MoI2Cl (space group Cmcm) by r2SCAN+U → theoretical density 4.28 g cm⁻³
cubic perovskite KZnF3 (space group Pm-3m) by DFT (PBE) → theoretical density 3.81 g cm⁻³, E_compound − E_competing phases -20 meV atom⁻¹, cohesive energy per atom 3.63 eV/atom [experiment: density 4.024 g/cm³ (cubic perovskite, 295 K, X-ray density)]
LuAu2 (space group I4/mmm) by DFT (r2SCAN) → theoretical density 15.91 g cm⁻³, E_compound − E_competing phases -104 meV atom⁻¹, cohesive energy per atom 4.64 eV/atom, DOS(E_F) 0.31 per eV per atom
BaSr3(O2)4 (space group Cmmm) by DFT (r2SCAN) → theoretical density 4.99 g cm⁻³, E_compound − E_competing phases 18 meV atom⁻¹, cohesive energy per atom 4.58 eV/atom